First-principles data

When the orthorhombic In5Hf6Sb(010) surface (Cmmm) (6.6 Å thick layer) is calculated with r2SCAN, the mean distance to the nearest neighbour is 3.056 Å, the distance between the film's outermost nuclei is 5.197 Å and the shortest distance between two atoms is 3.003 Å.
When a (110) film of CoVAs (thickness: approx. 8 Å, indexing: ordered cell, substitution: Ir for outermost Co) is calculated with PBEsol, the ionization potential is 4.96 eV.
We ran HSE06 on InAlSeS (Pnma) and found that its hole mass (harmonic mean over directions) is 0.391 m_e.
When rhombohedral BiPt4Sb3As4 (R3) is calculated with HSE06 (remark: doubtful: it includes the strain energy of another functional's geometry), the formation energy is -0.59 eV per atom.
When MgPd4Zn2Ga (P4/mmm) is calculated with vdW-DF-cx, the density of states within about 0.4 eV of the Fermi level is 0.311 states/eV per atom.
We ran BEEF-vdW on Au substituting for Ni (site 3 of 3) in CoPt2Ni (Cm) (1 in 12) (remark: doubtful: it includes the strain energy of another functional's geometry) and found that its substitution energy is 0.69 eV.
When trigonal Ag2Ni3Co5 (P3m1) is calculated with optB86b-vdW, the density of states within about 0.4 eV of the Fermi level is 1.027 states/eV per atom, the spin polarisation near the Fermi level is -64.25 % and the largest spin moment on one atom is 1.697 μB.
When Ba2Pt4AsP (F222) is calculated with HSE06, the volume is 27.0 Å³ per atom.
When a Mn_Si center in CsCl-type cobalt monosilicide (Pm-3m) (1 of 16 replaced) is calculated with PBEsol+DMFT, the largest lasting moment of a d shell in the paramagnet is 3.305 μB and the largest instantaneous moment of a d shell is 3.493 μB.
We ran HSE06 on the (010) surface of Ba2SnGe (Amm2) (10.3 Å film) and found that its density of states within about 0.2 eV of the Fermi level is 0.508 states/eV per atom.
When MgHgS2 (Cm) is calculated with HSE06, the mean electron effective mass is 0.18 electron masses.
We ran HSE06 on monoclinic Au6RuHf2 (C2/m) (remark: doubtful: it includes the strain energy of another functional's geometry) and found that its formation energy is -0.41 eV per atom.
When an Au_Pt center in hexagonal Pd3Pt (P-6m2) (with 25% gold) is calculated with HSE12s, the density of states within about 0.4 eV of the Fermi level is 1.188 states/eV per atom.
We ran r2SCAN on trigonal Hg2Pb2SeS3 (P3m1) and found that its hole mass (harmonic mean over directions) is 0.838 m_e and its energy of mixing from PbHgS2 and PbHgSe2 in the P3m1 structure is 3.316 meV/atom.
We ran HSE12s on rhombohedral InSbSe2 (R-3m) and found that its theoretical band gap is 0.00 eV.
We ran HSE12 on the (110) surface of Cs2KCrBr6 (Fm-3m) (7.9 Å film) and found that its net magnetic moment is 0.30 μB per atom.